Computed values

Compound; Symmetry; Case; Method; Remark; Result
LuPb₂; I4/mmm, tetragonal; (100) facet, 5.8 Å thick layer; MS0; -; work function 3.1 eV
CaAl₂Te₄; -; film with its surfaces parallel to the (100) planes, thickness ≈ 12 Å, indices referred to the ordered cell, Se substituted for the outermost Te; PBEsol; -; ionization energy 5.7 eV
SrRu₂SiP; I4mm, tetragonal; neutral oxygen in an interstitial position (Oᵢ), 25-atom host supercell, chemical potentials taken from the elemental phases; HSE06; doubtful: it includes the strain energy of another functional's geometry; formation energy -3.6 eV
Sr₂IrCu₃Ga₄; P4̄m2, tetragonal; -; PBEsol; -; density of states within about 0.4 eV of the Fermi level 0.480 states/eV per atom
SrLa₂SnO₆; P2₁/c, monoclinic; substitutional indium impurity at the tin site (In_Sn), site fraction 1/4; r²SCAN+rVV10; -; "net spin moment of the cell 1 μB; largest spin moment on one atom 0.154 μB"
Be₄CdTe₅; I4̄m2, tetragonal; (100) facet, 6.1 Å thick layer; HISS+SOC; -; calculated band gap 1.5 eV
AuCu3-type TbTl₃; -; -; PBEsol; not the ground state; "spin polarisation near the Fermi level -73.86 %; largest spin moment on one atom 5.802 μB"
In6GaN2As5; Cm; Ti substituting for In (site 2 of 6), 1 in 18; r2SCAN; -; "lattice constant a 6.976 Å; lattice constant b 4.028 Å; lattice constant c 23.57 Å; mean distance from the doped site to its 4 nearest neighbours 2.447 Å; change in volume per atom -0.715 %"